[HSE06 on r2SCAN geometries] amorphous InGaZnO4 of low density (5.53 g/cm³), In atom (neighbours O at 2.12, 2.15, 2.26 and 2.28 Å; H at 1.72 Å; nearest metal Zn at 3.24 Å; 1.72 Å from the defect) at interstitial H (charge -1; as H on metal; nearest metals In at 1.7 Å, Ga at 2.9 Å, In at 2.9 Å, Ga at 3.4 Å and Ga at 3.5 Å) (remark: such values missed their lab check, which had only other elements; a learned potential made the glass; usually not the lowest form at this charge; includes a lasting rearrangement of the glass): nuclear quadrupole interaction constant C_Q(¹¹⁵In) = -535 MHz, EFG asymmetry parameter η = 0.69